Within r²SCAN, Sc3Mn3Ge2Si (P-62m, hexagonal) is found to have a Sc 3d projected DOS at the Fermi level (states/eV per Sc atom) of 0.72, a Mn 3d projected DOS at the Fermi level (states/eV per Mn atom) of 0.71, a Ge 4s projected DOS at the Fermi level (states/eV per Ge atom) of 0.007, a Ge 4p projected DOS at the Fermi level (states/eV per Ge atom) of 0.075 and a Si 3p projected DOS at the Fermi level (states/eV per Si atom) of 0.16.
Rb4Au6S5 (P-62c, hexagonal) was studied in r2SCAN+rVV10, where its Pugh's ratio B/G equals 2.66, its longitudinal sound velocity vL equals 2.26 km/s, its transverse elastic wave velocity vt equals 1.13 km/s, its Debye-averaged speed of sound equals 1.27 km/s, its T_Debye equals 125 K and its κL,min equals 0.27 W m-1 K-1.
BaSrBr4 (R-3m, rhombohedral) was studied in r2SCAN+rVV10, where its mean Bader atomic volume of barium equals 27.2 Å³, its mean Bader atomic volume of strontium equals 20.0 Å³ and its mean Bader atomic volume of bromine equals 39.3 Å³.
Within r2SCAN+rVV10, KCeBr5 (C2/c, monoclinic) is found to have a hole mass along the a-axis of 2.7 m₀, a hole eff. mass (b direction) of 3.6 m₀ and an effective mass of holes along c* of 10 m₀.
Within r²SCAN, Pt2Ag2Au3 (C2/m, monoclinic) is found to have a C46 of -6.3 GPa.
Sc8Ag2Sn (C2/m, monoclinic) was studied in r²SCAN, where its number of 5p electrons per tin atom in filled states equals 3.5 and its normalized first moment of the occupied Sn 5p projected density of states about EF equals -2.43 eV.
BiF5 (bismuth pentafluoride) (I4/m, tetragonal) was studied in r2SCAN+rVV10 shifted to the HSE06 gap, where its refractive index at 589 nm (E ⊥ c) equals 1.72 and its c-axis refractive index at 589 nm equals 1.59.
Within r²SCAN, La3Pt4P2 (C2/m, monoclinic) is found to have a Fermi-level density of states g(EF) in the presence of SOC of 0.37 per eV per atom and an E_coh (SOC) of 5.72 eV/atom.
C14H12CdN6O6 (P2_1/c, monoclinic) was studied in r2SCAN+SOC, where its spin splitting ΔEVB equals 0.00 meV, its linear-in-k valence-band spin-splitting parameter equals 0.00 eV Å, its conduction band spin-splitting energy equals 0.00 meV and its spin-splitting strength α in the conduction band equals 0.00 eV Å.
Ag4Au3 (Immm, orthorhombic) was studied in r²SCAN, where its Fermi-level density of states g(EF) in the presence of SOC equals 0.25 per eV per atom.
Within r2SCAN shifted to the HSE06 gap, Ho5ErN6 (C2/m, monoclinic) is found to have a static refractive index n(0) of 3.02, an ε_inf of 9.12, a refractive index at a wavelength of 589 nm of 2.97, an optical birefringence (λ → ∞) of 0.000, a Δn at 589 nm of 0.008 and an energy at which direct absorption first reaches 1 per micrometre of 1.38 eV.
Ti2Ni3Zn (P4/mmm, tetragonal) was studied in r²SCAN, where its electric field gradient Vzz at Ti equals 0.12 ×10²¹ V/m², its EFG asymmetry parameter η at the Ti site equals 0.00, its absolute value of the nuclear quadrupole coupling constant of titanium equals 0.688 MHz, its Ti NQR frequency ν_NQR (highest line) equals 0.148 MHz, its electric field gradient Vzz at Zn equals -2.12 ×10²¹ V/m² and its EFG asymmetry parameter η at the Zn site equals 0.00.
SrCuF6 (R-3m, rhombohedral) was studied in r²SCAN, where its number of 3d electrons per copper atom in filled states equals 8.6, its normalized first moment of the occupied Cu 3d projected density of states about EF equals -4.37 eV, its number of 2p electrons per fluorine atom in filled states equals 5.6 and its normalized first moment of the occupied F 2p projected density of states about EF equals -2.31 eV.
YMgAu4Ga2 (R-3m, rhombohedral) was studied in r²SCAN, where its volume-normalized absorption cross section of a small nanosphere in water (400–700 nm) equals 20 μm²/μm³ and its volume-normalized absorption cross section of a small nanosphere in water (700–1350 nm) equals 2.4 μm²/μm³.
AgCuAl2Se4 (I-42m) was studied in r²SCAN, where its valence-band separation Ev1 − Ev2 equals 0.00 eV.
Within r²SCAN, NiPt12Cu3 (P4/mmm, tetragonal) is found to have an absolute local spin moment on Ni including SOC of 1.02 μ_B.
Within r2SCAN shifted to the HSE06 gap, NaScNb(PO4)3 (R3c, rhombohedral) is found to have a refractive index at 589 nm (E ⊥ c) of 1.77 and a c-axis refractive index at 589 nm of 1.79.
Within HSE, CsRb2OCl (Amm2, orthorhombic) is found to have a calculated minimum vertical gap between the valence and conduction bands of 1.81 eV and a calculated E_gap with SO coupling of 1.79 eV.
Within r2SCAN+rVV10, C6H14N8O4S2 (C2/c, monoclinic) is found to have a hole eff. mass (b direction) of 2.6 m₀, a hole mass 3° off the ab-plane normal of 5.2 m₀ and a hole band mass in a direction inclined at 3° to [100] of 33 m₀.
Within r²SCAN, WMn3Pt12 (P4/mmm, tetragonal) is found to have a number of 5d electrons per tungsten atom in filled states of 4.8, a normalized first moment of the occupied W 5d projected density of states about EF of -4.14 eV, a number of 3d electrons per manganese atom in filled states of 5.5, a normalized first moment of the occupied Mn 3d projected density of states about EF of -2.94 eV, a number of 5d electrons per platinum atom in filled states of 9.0 and a normalized first moment of the occupied Pt 5d projected density of states about EF of -3.67 eV.
PtBi2S (R-3m, rhombohedral) was studied in r²SCAN, where its formation energy per atom equals -0.22 eV/atom.
Within r²SCAN, Fe3Al (triiron aluminide) (Pm-3n, cubic) is found to have an ωp of 5.40 eV, a Fermi-surface rms average of vF of 5.17 ×10⁵ m/s, an electrical resistivity times electron MFP of 10.6 ×10⁻¹⁶ Ω m² and a transport spin polarisation of 75 %.
Within r²SCAN, CmHP4O12 (P-1, triclinic) is found to have a first-neighbor distance r(H–O) of 1.00 Å, a first-neighbor distance r(P–O) of 1.47 Å and a closest curium–oxygen separation of 2.35 Å.
C14H10Li2O6 (P2_1/c, monoclinic) was studied in r2SCAN+rVV10, where its effective mass of electrons equals 2.90 m₀.
BaRuZn2Ge (P4/mmm, tetragonal) was studied in r²SCAN, where its volume-normalized absorption cross section of a small nanosphere in water (400–700 nm) equals 10 μm²/μm³ and its volume-normalized absorption cross section of a small nanosphere in water (700–1350 nm) equals 3.0 μm²/μm³.
RuZn8 (I4/mmm) was studied in r²SCAN, where its electric field gradient Vzz at Ru equals 6.01 ×10²¹ V/m², its EFG asymmetry parameter η at the Ru site equals 0.00, its absolute value of the nuclear quadrupole coupling constant of ruthenium equals 66.9 MHz and its Ru NQR frequency ν_NQR (highest line) equals 20.1 MHz.
VCoAs (P-62m, hexagonal) was studied in r²SCAN, where its formation energy per atom equals -0.42 eV/atom.
La5As4Te (C2/m) was studied in r2SCAN+rVV10, where its electric field gradient Vzz at Te equals -1.83 ×10²¹ V/m² and its EFG asymmetry parameter η at the Te site equals 0.01.
Ta2W5Mo (Pbam, orthorhombic) was studied in r²SCAN, where its ωp equals 6.10 eV, its Fermi-surface rms average of vF equals 8.09 ×10⁵ m/s, its electrical resistivity times electron MFP equals 11.9 ×10⁻¹⁶ Ω m², its minimum plasma frequency equals 5.59 eV, its ωp,max equals 6.40 eV and its best-axis ρλ equals 10.8 ×10⁻¹⁶ Ω m².
Y6CrSb2 (P-62m, hexagonal) was studied in r2SCAN+rVV10, where its electric field gradient Vzz at Cr equals 3.29 ×10²¹ V/m², its EFG asymmetry parameter η at the Cr site equals 0.00, its absolute value of the nuclear quadrupole coupling constant of chromium equals 11.9 MHz, its Cr NQR frequency ν_NQR (highest line) equals 5.97 MHz and its electric field gradient Vzz at Sb equals -0.02 ×10²¹ V/m².
CoMn2TiO6 (R3, rhombohedral) was studied in r2SCAN+U shifted to the HSE06 gap, where its refractive index at 589 nm (E ⊥ c) equals 3.21 and its c-axis refractive index at 589 nm equals 3.09.
Hf3Cu6Ga5 (Immm, orthorhombic) was studied in r²SCAN, where its D(EF) equals 0.36 per eV per atom.